Calculated properties

Q: What does PET-OMat-S (machine-learned potential) give for orthorhombic CoPd5 (Amm2, No. 38)?
A: The formation energy is 0.0 eV/atom.

Q: What does WC give for orthorhombic GaBiSe4 (Cmmm, No. 65)?
A: The formation energy is 0.0 eV/atom.